DFT results

## O diffusion along the Σ13 (510)[001] symmetric tilt grain boundary in bcc Mo
r2SCAN meta-GGA results
remark: this method missed its lab check
migration barrier of the interstitial O (along [001]): 0.63 eV
migration barrier of the interstitial O (along [1-50]): 2.43 eV

## O diffusion along the coincidence interface of Rh(111) with Ti-terminated TiN(111), matched at 16:13 surface cells, rotated by 13.9°, TiN strained by -0.4% and -0.4%
RPBE results
remark: the same calculation in r2SCAN missed its lab check; an idealized interface
migration barrier of the interstitial O (along [-101]): 1.20 eV
migration barrier of the interstitial O (along [1-21]): 1.20 eV